Simulation summary

Q: What does PBE+D3(BJ) give for a sheet of BiAsN2F2 in C2/c (2 layers)?
A: The cleavage energy is 0.33 J/m².

Task: estimate the rVV10 result for a two-dimensional structure of MoSSe in P3m1 (2 layers).
Answer: cleavage energy 0.48 J/m²

Task: estimate the PET-OMat-S+D3(BJ) (machine-learned potential) result for a two-dimensional structure of alpha-V2O5 in Pmmn (1 layer).
Answer: cleavage energy 0.43 J/m²

Task: estimate the RPBE+D3 result for a two-dimensional structure of BiSbSeTe2 in R3m (1 layer).
Answer: cleavage energy 0.32 J/m²

Q: What does r2SCAN+D3(BJ) give for a two-dimensional structure of 1T-VTe2 in P-3m1 (1 layer)?
A: The cleavage energy is 0.43 J/m².

Q: What does rev-vdW-DF2 give for a sheet of BN in Fmm2 (1 layer)?
A: The cleavage energy is 0.33 J/m².

Task: estimate the PBEsol+D3 result for a two-dimensional structure of 1T-SnSe2 in P-3m1 (3 layers).
Answer: cleavage energy 0.39 J/m²

Task: estimate the PBE+D3(BJ) result for a two-dimensional structure of ReSTe in P63mc (1 layer).
Answer: cleavage energy 0.69 J/m²

Task: estimate the LDA result for a two-dimensional structure of ZrSn2S6 in C2/m (2 layers).
Answer: cleavage energy 0.24 J/m²

Task: estimate the rev-vdW-DF2 result for a two-dimensional structure of 3R-WS2 (1 layer).
Answer: cleavage energy 0.39 J/m²

Q: What does PBE+D3(BJ) give for a two-dimensional structure of WSSe in R3m (1 layer)?
A: The cleavage energy is 0.59 J/m².

Q: What does r2SCAN+D3(BJ)-ATM give for a two-dimensional structure of Sn3ZnO4 in Pmm2 (2 layers)?
A: The cleavage energy is 0.37 J/m².